PBE+D3(BJ) predicts that a nanosheet of TiSnS₄ (#8) (layer count 1) has a formation energy of -0.80 eV atom⁻¹.
DFT-PBE gives WAu₇ (#229) a formation energy of 0.40 eV atom⁻¹.
DFT-PBEsol gives Cr3Si (Pm-3n) a formation energy of -0.40 eV atom⁻¹. Measurements on it find a formation enthalpy of -138.1 kJ/mol (A15).
DFT-PBEsol gives SiO2 (P6322) a formation energy of -2.77 eV atom⁻¹. Experimentally, SiO2 (α-tridymite) has a formation enthalpy of -909.06 kJ/mol (298 K).
MACE-MPA-0 (machine-learned potential) gives HfZr (#187) a formation energy of 0.00 eV atom⁻¹.
MACE-MPA-0+D3(BJ) (machine-learned potential) gives GaAlP₂ (#31) a formation energy of -0.49 eV atom⁻¹.
optB88-vdW gives a sheet of Ta2WS6 (Cm) (1 layer) (remark: doubtful: it includes the strain energy of another functional's geometry) a formation energy of -1.12 eV atom⁻¹.
DFT-PBEsol predicts that zinc silicon nitride (#160) (remark: doubtful) has a formation energy of -0.58 eV atom⁻¹.